Calculated properties

| compound | case | theory | remark | electron collisional ionisation rate coefficient in a Maxwellian plasma with kT_e = 2 eV [m³/s] | electron collisional ionisation rate coefficient in a Maxwellian plasma with kT_e = 3 eV [m³/s] | electron collisional ionisation rate coefficient in a Maxwellian plasma with kT_e = 5 eV [m³/s] | electron collisional ionisation rate coefficient in a Maxwellian plasma with kT_e = 10 eV [m³/s] |
|---|---|---|---|---|---|---|---|
| gaseous MoCpH | name: (cyclopentadienyl)hydridomolybdenum | binary-encounter-Bethe (BEB) theory on G0W0 levels//ωB97X-D3(BJ) | not checked against measurements; a ground state's spin is unsure | 1.9e-15 | 9.5e-15 | 4.3e-14 | 1.7e-13 |